Within HSE, SnBi2Se (space group P21/m) is found to have a calculated band gap with SOC of 0.00 eV.